Simulation summary

Compound	Symmetry	Case	Theory	Calculated band gap [eV]
hexagonal Zr3In	P63/mmc	at the lattice parameters of Ti3In	PBEsol	0.00
double perovskite barium zinc tungstate	-	-	HSE06	4.59
Ga2Se2S	Cm	-	HSE06+D3(BJ)	1.90
tetragonal ordered Zr0.5Ti0.5Fe	P4/mmm	-	rSCAN	0.00